DFT results

Crystal & Space group & System & Theory & Median phonon MFP for thermal transport [nm] & Median v$_g$ (heat carriers) [km/s] & Median relaxation time of heat-carrying phonons [ps] \\
\hline
Bi$_2$Ge$_3$Te$_6$ & R3m, rhombohedral & T = 300 K & r2SCAN+rVV10 & 10 & 1.1 & 8.9 \\
BaVS3 & Cc & at 300 K & r2SCAN meta-GGA & 8.3 & 1.9 & 4.4 \\